Simulation summary

r²SCAN predicts that RbKAuSb in P21/m has an average distance from the Sb site to its 2 nearest neighbors of 2.660 Å.